Mg3Zr12Zn in P4/mmm; DFT-r2SCAN; bulk modulus B 83 GPa